Compound; Symmetry; Method; V/N [A^3/atom]
CaAlGe3; R-3m, rhombohedral; r²SCAN; 22.4